Calculated properties

Formula	Case	Functional	Remark	Surface work function in the presence of the adsorbate [eV]
Ru(0001)-(2×2) with 0.25 ML of O in hcp sites	reacted GeH4 (split into GeH3 (on Ru) and H (on Ru)), surface coverage 0.99 nm⁻²	r²SCAN on r²SCAN+rVV10 geometries	other products may be lower	5.02
bare CoSi2(111) slab whose topmost trilayer is Si–Co–Si	intact adsorbed SiH2, surface coverage 0.91 nm⁻²	r²SCAN on r²SCAN+rVV10 geometries	-	5.10
0.5 ML O(3-fold hollow)/Mo(110)-(2×1)	reacted InMe3 (split into CH3In (on Mo) and 2 × CH3 (on Mo)), surface coverage 0.89 nm⁻²	r²SCAN on r²SCAN+rVV10 geometries	other products may be lower	4.15
Ir(111), with a quarter layer of O in fcc hollows (2×2)	intact adsorbed H2S, coverage 0.98 per nm²	r²SCAN on r²SCAN+rVV10 geometries	-	5.02